{"compound": "Pt2TaS6", "space_group": "C2/m, monoclinic", "method": "SevenNet-l3i5 (machine-learned potential)", "remark": "doubtful: it includes the strain energy of another functional's geometry", "energy of formation [eV/atom]": -0.6}
{"compound": "RbF5", "space_group": "I4_1/amd, tetragonal", "method": "PBEsol", "energy of formation [eV/atom]": -1.0}
{"compound": "LaY2ScP4", "space_group": "Imma, orthorhombic", "system": "ordered Imma structure with 62% unlike-atom pairs", "method": "SG4", "remark": "doubtful: it includes the strain energy of another functional's geometry", "energy of formation [eV/atom]": -1.5}
{"compound": "LaCoSn4", "space_group": "Cmcm, orthorhombic", "method": "r2SCAN", "energy of formation [eV/atom]": -0.3}
{"compound": "Ga2SeS", "space_group": "P-3m1, trigonal", "method": "PET-OMAD-S+D3(BJ) (machine-learned potential)", "energy of formation [eV/atom]": -0.6}
{"compound": "HfMoZr2Si4", "space_group": "Pmmm", "method": "HSE06", "energy of formation [eV/atom]": -0.4}
{"compound": "Fe6AlSnC2", "space_group": "Fm-3m, cubic", "method": "PBEsol", "energy of formation [eV/atom]": -0.2}
{"compound": "SrRuAs", "space_group": "P4/nmm, tetragonal", "method": "r2SCAN+D3(BJ)", "energy of formation [eV/atom]": -0.7}